HSE06 run on Cs8In2O7 in #14 finished: computed electronic band gap = 3.4 eV